DFT results

With HISS, we obtain for a V_O–NH complex near the a-Al₂O₃/β-Ga₂O₃(2̄01) interface (1.1 Å into the β-Ga2O3 from interface 1) (remark: one site in one model; shallow levels aren't counted; the passivant doesn't stay bonded at the defect; includes a wider rearrangement of the stack) a ground-state charge q at the p-type limit (E_F = VBM) of β-Ga₂O₃ of 2 e and a stable charge with the Fermi level at the CBM of β-Ga₂O₃ of 0.00 e.